Compound & System & Theory & Remark & Isotropic ¹¹⁵In hyperfine coupling [MHz] & Principal ¹¹⁵In hyperfine value (smallest in size) [MHz] & Principal ¹¹⁵In hyperfine value (middle in size) [MHz] & Principal ¹¹⁵In hyperfine value (largest in size) [MHz] \\
\hline
amorphous form of InGaZnO$_4$ & In atom (neighbours O at 2.05, 2.07, 2.13, 2.15 and 2.20 Å; nearest metal Zn at 3.03 Å; 4.75 Å from the defect) at an O vacancy (charge +1; the missing O was bonded to 2 In and 2 Zn; nearest metals In at 2.1 Å, Zn at 2.4 Å, In at 2.4 Å, Zn at 2.8 Å and Zn at 3.8 Å) & r2SCAN & not checked against measurements; a learned potential made the glass; it may ionize in a larger cell; this method's Ga and In couplings were 30 to 70% too small in two measured radicals; the isotropic part lacks core polarization; this form is never the stable one in HSE06 & 201 & 199 & 200 & 203 \\
amorphous InGaZnO_x (In/Ga/Zn molar ratio 10/1/1) & In atom (neighbours O at 2.11, 2.11, 2.11, 2.23, 2.26 and 2.30 Å; nearest metal Ga at 3.02 Å; 5.13 Å from the defect) at an O vacancy (charge +1; the missing O was bonded to 2 In and 1 Ga; nearest metals Ga at 2.0 Å, In at 2.3 Å, In at 2.7 Å, Zn at 3.6 Å and Ga at 3.8 Å) & r2SCAN & not checked against measurements; a learned potential made the glass; this method's Ga and In couplings were 30 to 70% too small in two measured radicals; the isotropic part lacks core polarization; this form is never the stable one in HSE06 & 61.4 & 58.3 & 58.7 & 67.2 \\
non-crystalline In-Ga oxide of metal composition In:Ga = 1:2 & In atom (neighbours O at 2.12, 2.13, 2.15, 2.16 and 2.22 Å; nearest metal Ga at 3.15 Å; 4.81 Å from the defect) at an O vacancy (charge +1; the missing O was bonded to 2 Ga; nearest metals Ga at 1.7 Å, Ga at 1.9 Å, Ga at 2.6 Å, In at 3.3 Å and In at 3.6 Å) & LAK on r2SCAN geometries & not checked against measurements; a learned potential made the glass; the isotropic part lacks core polarization; this form is never the stable one in HSE06 & 121 & 113 & 115 & 134 \\
amorphous InGaZnO_x (In/Ga/Zn molar ratio 5/1/3) & In atom (neighbours O at 2.07, 2.13, 2.20, 2.24 and 2.29 Å; H at 1.96 Å; nearest metal Zn at 3.02 Å; 1.96 Å from the defect) at interstitial H (charge 0; as H on metal; nearest metals Zn at 1.8 Å, In at 2.0 Å, In at 2.7 Å, Zn at 2.9 Å and Zn at 3.6 Å) & HSE06 on r2SCAN geometries & a learned potential made the glass; the structure isn't a minimum in HSE06; this method's Ga and In couplings were 30 to 70% too small in two measured radicals; the isotropic part lacks core polarization; this form is never the stable one in HSE06 & -124 & -72.0 & -147 & -151 \\
amorphous InGaZnO_x (In/Ga/Zn molar ratio 3/2/1) & In atom (neighbours O at 2.08, 2.10, 2.17, 2.17 and 2.18 Å; nearest metal In at 3.10 Å; 4.93 Å from the defect) at an O vacancy (charge +1; the missing O was bonded to 3 In and 1 Ga; nearest metals Ga at 1.8 Å, In at 2.3 Å, In at 2.6 Å, In at 2.7 Å and In at 3.7 Å) & LAK on r2SCAN geometries & not checked against measurements; a learned potential made the glass; the isotropic part lacks core polarization; this form is never the stable one in HSE06 & 78.4 & 77.0 & 77.1 & 81.1 \\
amorphous In-Ga-Zn oxide (In:Ga:Zn = 2:3:1) & In atom (neighbours O at 2.09, 2.12, 2.19 and 2.39 Å; nearest metal Zn at 2.77 Å; 1.88 Å from the defect) with the most spin in its sphere at an O vacancy (charge +1; the missing O was bonded to 2 In, 1 Ga and 1 Zn; nearest metals Zn at 1.6 Å, In at 1.9 Å, In at 2.4 Å, Ga at 2.6 Å and Ga at 3.7 Å) & HSE06 on r2SCAN geometries & not checked against measurements; a learned potential made the glass; it may ionize in a larger cell; this method's Ga and In couplings were 30 to 70% too small in two measured radicals; the isotropic part lacks core polarization; this form is never the stable one in HSE06 & 5954 & 5867 & 5872 & 6123 \\
non-crystalline In-Zn oxide of metal composition In:Zn = 5:1 & In atom (neighbours O at 2.06, 2.10, 2.12, 2.27 and 2.42 Å; nearest metal In at 3.24 Å; 2.0 Å from the defect) at an O vacancy (charge +1; the missing O was bonded to 3 In; nearest metals In at 1.9 Å, In at 2.0 Å, In at 2.1 Å, In at 3.5 Å and In at 3.8 Å) & r2SCAN & not checked against measurements; a learned potential made the glass; it may ionize in a larger cell; this method's Ga and In couplings were 30 to 70% too small in two measured radicals; the isotropic part lacks core polarization; this form is never the stable one in HSE06 & 945 & 913 & 918 & 1003 \\
amorphous InGaZnO_x (In/Ga/Zn molar ratio 2/1/2) & In atom (neighbours O at 2.12, 2.16, 2.18, 2.19, 2.20 and 2.24 Å; nearest metal In at 3.14 Å; 5.31 Å from the defect) at an O vacancy (charge +1; the missing O was bonded to 1 In and 3 Zn; nearest metals In at 2.2 Å, Zn at 2.2 Å, Zn at 2.3 Å, Zn at 2.5 Å and Zn at 3.7 Å) & LAK on r2SCAN geometries & not checked against measurements; a learned potential made the glass; it may ionize in a larger cell; the isotropic part lacks core polarization; this form is never the stable one in HSE06 & 83.0 & 83.0 & 83.0 & 84.0 \\
non-crystalline In-Zn oxide of metal composition In:Zn = 1:2 & In atom (neighbours O at 2.07, 2.08, 2.13 and 2.23 Å; nearest metal In at 2.86 Å; 4.76 Å from the defect) at an O vacancy (charge +1; the missing O was bonded to 2 In and 2 Zn; nearest metals Zn at 2.1 Å, Zn at 2.2 Å, In at 2.3 Å, In at 2.6 Å and Zn at 3.3 Å) & LAK on r2SCAN geometries & not checked against measurements; a learned potential made the glass; it may ionize in a larger cell; the isotropic part lacks core polarization; this form is never the stable one in HSE06 & 1748 & 1682 & 1687 & 1875 \\
amorphous InGaZnO_x (In/Ga/Zn molar ratio 1/2/1) & In atom (neighbours O at 2.05, 2.24, 2.26, 2.29 and 2.57 Å; nearest metal Ga at 2.90 Å; 1.96 Å from the defect) with the most spin in its sphere at an O vacancy (charge +1; the missing O was bonded to 3 In; nearest metals In at 2.0 Å, In at 2.2 Å, In at 2.8 Å, Ga at 3.3 Å and Ga at 3.9 Å) & HSE06 on r2SCAN geometries & not checked against measurements; a learned potential made the glass; this method's Ga and In couplings were 30 to 70% too small in two measured radicals; the isotropic part lacks core polarization; this form is never the stable one in HSE06 & 3122 & 3052 & 3059 & 3257 \\
amorphous InGaZnO_x (In/Ga/Zn molar ratio 4/1/1) & In atom (neighbours O at 2.15, 2.16, 2.18, 2.26, 2.28 and 2.31 Å; nearest metal In at 3.14 Å; 2.4 Å from the defect) at an O vacancy holding one H (charge 0; as H on metal; the missing O was bonded to 1 In and 2 Ga; nearest metals In at 1.9 Å, Zn at 2.0 Å, In at 2.4 Å, In at 2.5 Å and Ga at 3.4 Å) & LAK on r2SCAN geometries & not checked against measurements; a learned potential made the glass; the structure isn't a minimum in HSE06; the isotropic part lacks core polarization; this form is never the stable one in HSE06 & -38.3 & -36.9 & -38.4 & -39.8 \\
amorphous InGaZnO_x (In/Ga/Zn molar ratio 5/1/6) & In atom (neighbours O at 2.16, 2.17, 2.18, 2.20 and 2.31 Å; nearest metal Ga at 2.97 Å; 2.13 Å from the defect) at an O vacancy (charge +1; the missing O was bonded to 1 In, 1 Ga and 2 Zn; nearest metals Ga at 1.6 Å, In at 2.1 Å, Zn at 2.2 Å, Zn at 2.9 Å and Zn at 2.9 Å) & LAK on r2SCAN geometries & not checked against measurements; a learned potential made the glass; it may ionize in a larger cell; the isotropic part lacks core polarization; this form is never the stable one in HSE06 & 1269 & 1212 & 1212 & 1384 \\
amorphous InGaZnO_x (In/Ga/Zn molar ratio 2/1/1) & In atom (neighbours O at 2.18, 2.21, 2.27, 2.32, 2.34 and 2.45 Å; nearest metal Zn at 3.03 Å; 4.38 Å from the defect) at an O vacancy (charge +1; the missing O was bonded to 1 In and 2 Ga; nearest metals Ga at 1.8 Å, In at 2.0 Å, Ga at 2.2 Å, Zn at 3.4 Å and In at 3.6 Å) & LAK on r2SCAN geometries & not checked against measurements; a learned potential made the glass; the isotropic part lacks core polarization; this form is never the stable one in HSE06 & 104 & 102 & 103 & 106 \\
amorphous InGaZnO_x (In/Ga/Zn molar ratio 3/1/2) & In atom (neighbours O at 2.05, 2.06, 2.10 and 2.15 Å; nearest metal Zn at 3.22 Å; 5.03 Å from the defect) at an O vacancy (charge +1; the missing O was bonded to 2 In and 1 Ga; nearest metals In at 1.9 Å, In at 2.1 Å, Ga at 2.3 Å, In at 3.3 Å and In at 3.7 Å) & HSE06 on r2SCAN geometries & not checked against measurements; a learned potential made the glass; it may ionize in a larger cell; this method's Ga and In couplings were 30 to 70% too small in two measured radicals; the isotropic part lacks core polarization; this form is never the stable one in HSE06 & 61.8 & 60.6 & 61.0 & 63.7 \\
non-crystalline In-Zn oxide of metal composition In:Zn = 2:1 & In atom (neighbours O at 2.10, 2.11, 2.21, 2.25 and 2.35 Å; nearest metal Zn at 3.09 Å; 2.03 Å from the defect) at an O vacancy holding one H (charge 0; as H on metal; the missing O was bonded to 3 In; nearest metals In at 2.0 Å, In at 2.0 Å, In at 2.7 Å, In at 3.4 Å and In at 3.5 Å) & LAK on r2SCAN geometries & not checked against measurements; a learned potential made the glass; it may ionize in a larger cell; the isotropic part lacks core polarization; this form is never the stable one in HSE06 & 606 & 575 & 578 & 665 \\
amorphous In-Zn oxide (In:Zn = 1:1) & In atom (neighbours O at 2.09, 2.17, 2.21 and 2.26 Å; nearest metal Zn at 3.01 Å; 2.01 Å from the defect) with the most spin in its sphere at an O vacancy (charge +1; the missing O was bonded to 2 In and 1 Zn; nearest metals In at 2.0 Å, Zn at 2.1 Å, In at 2.2 Å, In at 3.1 Å and In at 3.3 Å) & r2SCAN & not checked against measurements; a learned potential made the glass; it may ionize in a larger cell; this method's Ga and In couplings were 30 to 70% too small in two measured radicals; the isotropic part lacks core polarization; this form is never the stable one in HSE06 & 3222 & 3137 & 3140 & 3388 \\
amorphous InGaZnO_x (In/Ga/Zn molar ratio 4/2/3) & In atom (neighbours O at 2.12, 2.16, 2.19, 2.20, 2.30 and 2.60 Å; nearest metal In at 3.33 Å; 6.97 Å from the defect) at an O vacancy (charge +1; the missing O was bonded to 2 In and 2 Zn; nearest metals In at 2.0 Å, Zn at 2.2 Å, Zn at 2.6 Å, In at 3.2 Å and In at 3.5 Å) & HSE06 on r2SCAN geometries & not checked against measurements; a learned potential made the glass; it may ionize in a larger cell; this method's Ga and In couplings were 30 to 70% too small in two measured radicals; the isotropic part lacks core polarization; this form is never the stable one in HSE06 & 189 & 187 & 188 & 193 \\